Computed values

Calculations on a C atom (in C3H10N, which has no bond to the surface; bonded to 3 H and N) of reacted HNEtMe (turned into C3H10N (with H from the slab, with no bond to the surface)) on α-cristobalite SiO2(101) with 4.9 single silanols per nm² (coverage 0.61 per nm²) with PBEsol ΔSCF on r2SCAN+rVV10 geometries (remark: not checked against measurements; other products may be lower) yield a core-level C 1s binding-energy shift (relative to C bonded to 3 H and N in gaseous HNEtMe) of 1.06 eV.

With PBEsol ΔSCF on r2SCAN+rVV10 geometries, we obtain for a C atom (in C4H12NSi; bonded to 3 H and N; one of 2 alike) of reacted SiMe3(NMe2) (split into C4H12NSi (on Mo) and CH3 (on Mo)) on clean (110) surface of molybdenum (coverage 0.89 × 10¹⁴ cm⁻²) (remark: not checked against measurements; other products may be lower) a core-level C 1s binding-energy shift (relative to C bonded to 3 H and N in gaseous SiMe3(NMe2), after adding the adsorbate-free surface's work function) of -0.85 eV.

With r2SCAN ΔSCF on r2SCAN+rVV10 geometries, we obtain for a C atom (in C3H7O; bonded to 3 H and C; C-C 1.54 Å) of reacted iPrOH (split into C3H7O (on Al) and H (on N)) on pristine AlN (10-10) facet (coverage 1.08 × 10¹⁴ cm⁻²) (remark: not checked against measurements; other products may be lower) a core-level C 1s binding-energy shift (relative to C bonded to 3 H and C in gaseous iPrOH) of -0.94 eV, an initial-state part of the C 1s shift (relative to C bonded to 3 H and C in gaseous iPrOH) of 0.82 eV and a final-state (screening) part of the C 1s shift (relative to C bonded to 3 H and C in gaseous iPrOH) of -1.76 eV.

With PBEsol ΔSCF on r2SCAN geometries, we obtain for the complex formed by magnesium at the silicon position and carbon at the silicon position in β-Si3N4 (charge -2, atom: C with 3 N at 1.32 to 1.43 Å, part of the defect) (remark: such values missed their lab check; less sure, as charge may have moved towards the hole) a core-level C 1s binding-energy shift (relative to C on Si's site at charge 0) of -1.94 eV.

With PBEsol ΔSCF on r2SCAN+rVV10 geometries, we obtain for a C atom (in C5CrO5; bonded to O and Cr, and to 2 Ru and Al of the surface; one of 2 alike) of reacted Cr(CO)6 (split into C5CrO5 (on Al and Ru) and CO (on Al and Ru)) on bare RuAl(110) (coverage 1.00 per nm²) (remark: not checked against measurements; other products may be lower) a core-level C 1s binding-energy shift (relative to C bonded to O and Cr in gaseous Cr(CO)6, after adding the adsorbate-free surface's work function) of -3.54 eV.

Calculations on a C atom (in C8H24N4Ta; bonded to 3 H and N; one of 8 alike) of reacted Ta(NMe2)5 (split into C8H24N4Ta (on Ru) and C2H6N (on Ru)) on clean (0001) surface of ruthenium (coverage 0.99 × 10¹⁴ cm⁻²) with RPBE ΔSCF on r2SCAN+rVV10 geometries (remark: not checked against measurements; other products may be lower) yield a core-level C 1s binding-energy shift (relative to C bonded to 3 H and N in gaseous Ta(NMe2)5, after adding the adsorbate-free surface's work function) of 0.00 eV.

Calculations on a C atom (bonded to H and 2 C, and to W of the surface; one of 2 alike) of intact adsorbed PhSH on clean (110) surface of tungsten (coverage 0.88 × 10¹⁴ cm⁻²) with r2SCAN ΔSCF on r2SCAN+rVV10 geometries (remark: not checked against measurements; at best metastable, as a reacted form is lower) yield a core-level C 1s binding-energy shift (relative to C bonded to H and 2 C in gaseous PhSH, 1.39 and 1.39 Å from its heavy neighbours, after adding the adsorbate-free surface's work function) of -1.52 eV, an initial-state part of the C 1s shift (relative to C bonded to H and 2 C in gaseous PhSH, 1.39 and 1.39 Å from its heavy neighbours, after adding the adsorbate-free surface's work function) of 1.24 eV and a final-state (screening) part of the C 1s shift (relative to C bonded to H and 2 C in gaseous PhSH, 1.39 and 1.39 Å from its heavy neighbours, after adding the adsorbate-free surface's work function) of -2.76 eV.

Calculations on a C atom (in C8H8O2Ru; bonded to H, 2 C and Ru; C-C 1.41 to 1.45 Å, C-Ru 2.19 Å; one of 2 alike) of the adsorbed product of the step Ru(chd)(CO)3 → Ru(chd)(CO)2* + CO (chd = 1,3-cyclohexadiene) on hydroxylated α-Al2O3(0001) surface with 15.3 bridging OH groups per nm² (coverage 0.73 × 10¹⁴ cm⁻²) with HSE06 ΔSCF on r2SCAN+rVV10 geometries (remark: not checked against measurements; the product may have lower forms) yield a core-level C 1s binding-energy shift (relative to C bonded to H, 2 C and Ru in gaseous Ru(chd)(CO)3, 1.43, 1.51 and 2.22 Å from its heavy neighbours) of -0.82 eV.

Calculations on a C atom (bonded to H, O and C, and to O of the surface) of intact adsorbed butanal on amorphous HfO2 with 6.7 OH per nm² (coverage 0.84 per nm²) with r2SCAN ΔSCF on r2SCAN+rVV10 geometries (remark: not checked against measurements; one small patch, and a learned potential made the glass; a bond of the surface opens) yield a core-level C 1s binding-energy shift (relative to C bonded to H, O and C in gaseous butanal) of -1.34 eV, an initial-state part of the C 1s shift (relative to C bonded to H, O and C in gaseous butanal) of 0.42 eV and a final-state (screening) part of the C 1s shift (relative to C bonded to H, O and C in gaseous butanal) of -1.76 eV.

Calculations on a C atom (in C6H10; bonded to 3 H and C; one of 2 alike) of reacted 3-hexyne (inserted into a surface Si-Si bond) on Si(100)-(2×1) with two H atoms per dimer, one at each end (coverage 0.85 × 10¹⁴ cm⁻²) with HSE06 ΔSCF on r2SCAN+rVV10 geometries (remark: not checked against measurements; other products may be lower) yield a core-level C 1s binding-energy shift (relative to C bonded to 3 H and C in gaseous hexyne) of -1.08 eV.

With RPBE ΔSCF on r2SCAN+rVV10 geometries, we obtain for a C atom (in C2H5; bonded to 3 H and C; one of 2 alike) of reacted GaEt3 (split into C2H5Ga (on Rh) and 2 × C2H5 (on Rh)) on clean (111) surface of rhodium (coverage 1.01 × 10¹⁴ cm⁻²) (remark: not checked against measurements; other products may be lower) a core-level C 1s binding-energy shift (relative to C bonded to 3 H and C in gaseous GaEt3, after adding the adsorbate-free surface's work function) of -1.03 eV.

Calculations on a C atom (in a molecule with no bond to the surface; bonded to 3 C and Ru; one of 2 alike) of intact adsorbed Ru(EtCp)2 on bare NiAl(110) (coverage 1.08 per nm²) with r2SCAN ΔSCF on r2SCAN+rVV10 geometries (remark: not checked against measurements; the hole is probably overscreened in this small cell) yield a core-level C 1s binding-energy shift (relative to C bonded to 3 C and Ru in gaseous Ru(EtCp)2, after adding the adsorbate-free surface's work function) of -0.49 eV and a final-state (screening) part of the C 1s shift (relative to C bonded to 3 C and Ru in gaseous Ru(EtCp)2, after adding the adsorbate-free surface's work function) of -1.08 eV.

With HSE06 ΔSCF on r2SCAN+rVV10 geometries, we obtain for a C atom (bonded to 3 H and N; one of 10 alike) of intact adsorbed Ta(NMe2)5 on amorphous InGaZnO4 with 6.9 OH per nm² (coverage 0.86 per nm²) (remark: not checked against measurements; one small patch, and a learned potential made the glass; the surface is metastable, as it has a lower form; at best metastable, as a reacted form is lower) a core-level C 1s binding-energy shift (relative to C bonded to 3 H and N in gaseous Ta(NMe2)5) of -0.95 eV.

Calculations on a C atom (bonded to 3 H and N; one of 4 alike) of intact adsorbed SiMe2(NMe2)2 on clean (111) surface of iridium (coverage 0.98 × 10¹⁴ cm⁻²) with PBEsol ΔSCF on r2SCAN+rVV10 geometries (remark: not checked against measurements) yield a core-level C 1s binding-energy shift (relative to C bonded to 3 H and N in gaseous SiMe2(NMe2)2, after adding the adsorbate-free surface's work function) of 0.10 eV.